BiSc3Te2 (P63/mmc, No. 194) | r²SCAN | E_f: -1.19 eV/atom
Ba2BiH (P4/nmm, No. 129) | r²SCAN | E_f: -1.03 eV/atom